Computed values

formula	symmetry	case	theory	result
HfPtSe2Te2	Cm	isolated sheet, 2 layers thick	rVV10	DOS near EF (about ±0.2 eV) 0.204 states/eV per atom
Fe6CoPt2Ni	P4mm	(110) facet, 5.8-Å-thick slab	HSEsol	DOS near EF (about ±0.2 eV) 0.306 states/eV per atom; maximum spin magnetic moment on a single atom 3.567 Bohr magnetons
MgScZn3	Cmcm	-	DFT-HSE06	DOS near EF (about ±0.2 eV) 0.397 states/eV per atom
CaPtAs	P-6m2	(11-20) facet, 4.2-Å-thick slab	SG4	DOS near EF (about ±0.2 eV) 0.502 states/eV per atom
TiPtAu	P4/nmm	-	TM	DOS near EF (about ±0.2 eV) 0.413 states/eV per atom
full-Heusler MnCo2Al	-	(110) facet, 4.0-Å-thick slab	DFT (LDA)	DOS near EF (about ±0.2 eV) 1.423 states/eV per atom; near-EF spin polarization -3.26 %; maximum spin magnetic moment on a single atom 3.035 Bohr magnetons
Ca2ScO3	Immm	(001) facet, 14.8-Å-thick slab	DFT-r2SCAN	DOS near EF (about ±0.2 eV) 0.281 states/eV per atom
Mg3RhCu2	P-3m1	(10-10) facet, 3.8-Å-thick slab	BEEF-vdW	DOS near EF (about ±0.2 eV) 0.526 states/eV per atom
Mn3Co	-	(0001) film, about 8 Å thick	v2-sregTM	DOS near EF (about ±0.2 eV) 1.323 states/eV per atom
Ba3Ga2Ge2	Immm	(010) surface, 10.0 Å film	DFT-HSE06	DOS near EF (about ±0.2 eV) 0.523 states/eV per atom
NbMo	Pm-3m	(110) facet, 11.3-Å-thick slab	DFT (LDA)	DOS near EF (about ±0.2 eV) 0.853 states/eV per atom
Hf2CoAu	P21/m	(010) facet, 8.3-Å-thick slab	HISS	DOS near EF (about ±0.2 eV) 0.529 states/eV per atom
HfSTe	Pm	sheet, 1 layer	rev-vdW-DF2	DOS near EF (about ±0.2 eV) 0.165 states/eV per atom
TiTa2WN4	P3m1	-	DFT-HSE06	DOS near EF (about ±0.2 eV) 0.160 states/eV per atom
YIrGe	Pnma	(110) facet, 5.4-Å-thick slab	DFT-HSE06	DOS near EF (about ±0.2 eV) 0.330 states/eV per atom
Sc3In2Se6	C2/m	(010) facet, 5.8-Å-thick slab	HSEsol	DOS near EF (about ±0.2 eV) 0.666 states/eV per atom